Computed values

With ωB97M-V/SMD//B3LYP-D4, we obtain for the first intermediate in the aqueous cleavage of the Si-O bond of Si(OSiH3)(OH)F-OSiH3 (a cluster model of SiO2) by HF with HCl (3 further explicit waters, etchant at 1 mol/L, its parts already together, associative path; at this point: adduct) a Si-O Wiberg bond order (bond to the leaving group) of 0.70, an intrinsic atomic orbital (IAO) charge on the Si center of 1.95 e and an IAO-derived partial atomic charge on the O being displaced of -1.02 e.
Calculations on the first transition state in the aqueous cleavage of the Si-O bond of SiH3-OH by water (helped by H3PO4) (3 further explicit waters, etchant at 1 mol/L, associative path; at this point: Si-O forms and H transfer) with ωB97M-V/SMD//B3LYP-D4 yield a Si-O Wiberg bond order (bond to the leaving group) of 0.55, an intrinsic atomic orbital (IAO) charge on the Si center of 0.98 e, an IAO-derived partial atomic charge on the O being displaced of -0.80 e and a WBI(Si–O, forming) of 0.23.
Calculations on the third intermediate in the aqueous cleavage of the Si-O bond of SiF3-OSi(OH)3 (a cluster model of SiO2) by F⁻ (4 further explicit waters, etchant at 1 mol/L, associative path; at this point: adduct) with ωB97M-V/SMD//B3LYP-D4 yield a Si-O Wiberg bond order (bond to the leaving group) of 0.48, an intrinsic atomic orbital (IAO) charge on the Si center of 1.95 e and an IAO-derived partial atomic charge on the O being displaced of -1.00 e.
Calculations on the second activated complex formed when an aqueous HF2⁻ ion cleaves the silicon–oxygen bond of the SiO2 model compound Si(OH)2F-OSiH3 (no further explicit waters, etchant at 1 mol/L, associative path; at this point: Si-O breaks and H transfer) with ωB97M-V/SMD//B3LYP-D4 yield a Si-O Wiberg bond order (bond to the leaving group) of 0.25, an intrinsic atomic orbital (IAO) charge on the Si center of 1.99 e and an IAO-derived partial atomic charge on the O being displaced of -0.91 e.
Calculations on the fifth transition state in the aqueous cleavage of the Si-O bond of Si(OH)3-OB(OH)3⁻ (a cluster model of borosilicate glass) by HF with HCl (3 further explicit waters, etchant at 1 mol/L, its parts already together, associative path; at this point: Si-O breaks) with ωB97M-V/SMD//B3LYP-D4 yield a Si-O Wiberg bond order (bond to the leaving group) of 0.09, an intrinsic atomic orbital (IAO) charge on the Si center of 1.98 e and an IAO-derived partial atomic charge on the O being displaced of -0.78 e.
Calculations on the intermediate in the aqueous cleavage of the Si-O bond of Si(CH3)(OH)2-OSiH3 (a cluster model of a low-k organosilicate) by F⁻ (no further explicit waters, etchant at 1 mol/L, associative path; at this point: adduct) with ωB97M-V/SMD//B3LYP-D4 yield a Si-O Wiberg bond order (bond to the leaving group) of 0.54, an intrinsic atomic orbital (IAO) charge on the Si center of 1.81 e, an IAO-derived partial atomic charge on the O being displaced of -1.06 e and a Wiberg bond index of the newly formed Si–F bond of 0.41.
Calculations on the fourth transition state in the aqueous cleavage of the Si-O bond of SiF3-OSi(OH)3 (a cluster model of SiO2) by OH⁻ (4 further explicit waters, etchant at 1 mol/L, associative path; at this point: Si-O breaks and 2 H transfers) with ωB97M-V/SMD//B3LYP-D4 yield a Si-O Wiberg bond order (bond to the leaving group) of 0.40, an intrinsic atomic orbital (IAO) charge on the Si center of 1.93 e and an IAO-derived partial atomic charge on the O being displaced of -0.94 e.
Calculations on the first transition state in the aqueous cleavage of the Si-O bond of Si(OH)2F-OSiH3 (a cluster model of SiO2) by H3PO4 (4 further explicit waters, etchant at 1 mol/L, associative path; at this point: Si-O forms) with ωB97M-V/SMD//B3LYP-D4 yield a Si-O Wiberg bond order (bond to the leaving group) of 0.75, an intrinsic atomic orbital (IAO) charge on the Si center of 1.96 e, an IAO-derived partial atomic charge on the O being displaced of -1.01 e and a WBI(Si–O, forming) of 0.22.